Calculated properties

* C2N4NbTi5 (Amm2): MACE-MPA-0 (machine-learned potential) formation energy from the elements -0.99 eV/atom
* CN3V2W2 (Cmmm): LDA formation energy from the elements -0.64 eV/atom
* Al4As3BSb2 (R3m): SG4 formation energy from the elements 0.06 eV/atom
* HfSn3Zr4C2 (Fmmm): r²SCAN formation energy from the elements 0.05 eV/atom
* InLuTe2 (R3m): r²SCAN formation energy from the elements -1.06 eV/atom
* GaAl3PAs3 (P3m1): optB88-vdW (remark: doubtful: it includes the strain energy of another functional's geometry) formation energy from the elements -0.54 eV/atom
* HfPt4YZn2 (P-6m2): r²SCAN formation energy from the elements -1.00 eV/atom
* La3CSb (Pm-3m): HSE (remark: doubtful: it includes the strain energy of another functional's geometry) formation energy from the elements -0.67 eV/atom
* AlCo3Sc2 (R-3m): MS-B86bl formation energy from the elements -0.36 eV/atom
* AsBr3I2Sn4 (C2/m): GGA-PBEsol formation energy from the elements -0.61 eV/atom
* AgCl6NaPt (P312): r2SCAN+rVV10 formation energy from the elements -0.99 eV/atom
* CdMg3Se4 (R-3m): MACE-MPA-0 (machine-learned potential) formation energy from the elements -1.04 eV/atom
* TiVSeTe3 (P3m1): r2SCAN+rVV10 formation energy from the elements -0.64 eV/atom
* InRu3Y4 (P4/mmm): PET-OMat-S (machine-learned potential) formation energy from the elements -0.33 eV/atom
* TiW2Ru5Al2 (P4/mmm): r²SCAN formation energy from the elements -0.45 eV/atom
* YSc2AlInN5 (Cm): PET-OMAD-S+D3(BJ) (machine-learned potential) formation energy from the elements -1.47 eV/atom
* BaAl2S4 (I422): RPA@r2SCAN formation energy from the elements -1.86 eV/atom
* NaAlS2 (R3m): MS2 (remark: doubtful: it includes the strain energy of another functional's geometry) formation energy from the elements -1.31 eV/atom
* AuIn2Rh (P4/mmm): LDA formation energy from the elements -0.23 eV/atom
* Si4Ta4Ti3Zr (I4mm): optB88-vdW (remark: doubtful: it includes the strain energy of another functional's geometry) formation energy from the elements -0.50 eV/atom
* Mn5Co (P-62m): RPA@r2SCAN formation energy from the elements 0.01 eV/atom
* Al6P5Sb (P3m1): GGA-PBEsol formation energy from the elements -0.45 eV/atom
* Ge5Se4Te (Immm): PET-OMat-S (machine-learned potential) formation energy from the elements -0.17 eV/atom
* Al2AsSb (P3m1): SCAN formation energy from the elements -0.35 eV/atom